compound	space group	case	method	remark	result
α-Al2O3	R-3c	C on O's site next to Si on Al's site, in its lowest form at each charge	HSE	the supercell may bias an open shell's anisotropy; not checked against measurements	(0/-1) charge transition level above the VBM at -1.5% hydrostatic volume change 4.826 eV; (0/-1) charge transition level above the VBM at +1.5% hydrostatic volume change 4.723 eV; thermodynamic transition level ε(0/-1) relative to the valence band maximum under -2% biaxial strain in the (001) plane 4.842 eV; thermodynamic transition level ε(0/-1) relative to the valence band maximum under +2% biaxial strain in the (001) plane 4.504 eV; Fermi level above EV at which the stable charge state changes between 0 and -1, for the lowest-energy defect orientation at -1% strain under uniaxial stress along [100] 4.771 eV; Fermi level above EV at which the stable charge state changes between 0 and -1, for the lowest-energy defect orientation at +1% strain under uniaxial stress along [100] 4.722 eV
zincblende ZnSe	F-43m	vacancy–vacancy complex (VSe–VSe), ground-state configuration in each charge state	HSE	it may have changed its form; not checked against measurements	(+2/0) charge transition level above the VBM at -1.5% hydrostatic volume change 1.433 eV
monoclinic ZrO2	P21/c	niobium–strontium complex (NbZr–SrZr), ground-state configuration in each charge state	HSE	the supercell may bias an open shell's anisotropy; its two charges lie on unlike sites or axes; not checked against measurements	(-1/-2) charge transition level above the VBM at -1.5% hydrostatic volume change 4.287 eV; (-1/-2) charge transition level above the VBM at +1.5% hydrostatic volume change 4.238 eV; thermodynamic transition level ε(-1/-2) relative to the valence band maximum under +2% biaxial strain in the (001) plane 4.078 eV; CTL (-1/-2) referenced to the valence band edge at -1% strain, uniaxial loading along [100] 4.303 eV; CTL (-1/-2) referenced to the valence band edge at +1% strain, uniaxial loading along [100] 4.202 eV
wurtzite GaN	-	manganese–zinc complex (MnGa–ZnGa), ground-state configuration in each charge state	HSE	not checked against measurements	(+1/0) charge transition level above the VBM at -1.5% hydrostatic volume change 0.919 eV; (+1/0) charge transition level above the VBM at +1.5% hydrostatic volume change 0.886 eV; thermodynamic transition level ε(+1/0) relative to the valence band maximum under -2% biaxial strain in the (001) plane 0.948 eV; thermodynamic transition level ε(+1/0) relative to the valence band maximum under +2% biaxial strain in the (001) plane 0.725 eV; Fermi level above EV at which the stable charge state changes between +1 and 0, for the lowest-energy defect orientation at -1% strain under uniaxial stress along [100] 0.843 eV; Fermi level above EV at which the stable charge state changes between +1 and 0, for the lowest-energy defect orientation at +1% strain under uniaxial stress along [100] 0.823 eV